compound, symmetry, functional, remark, result
BaZnGaO, P4/nmm, DFT-r2SCAN, -, density ρ 6.14 g/cm³; signed distance to the hull of all other phases (positive above) 60 meV atom⁻¹; cohesive energy of the solid 3.70 eV/atom; Fermi-level density of states 0.16 per eV per atom
Mo2Al3Y3O12(100) surface, No. 230, r2SCAN+U, may be polar, surface energy per unit area 1.95 J m⁻²
FeBiO4, No. 26, r2SCAN+U, -, magnetic moment 0.00 μB per atom
Ga2Lu, No. 74, DFT-r2SCAN, -, density ρ 9.20 g/cm³; cohesive energy of the solid 3.97 eV/atom; Fermi-level density of states 0.427 per eV per atom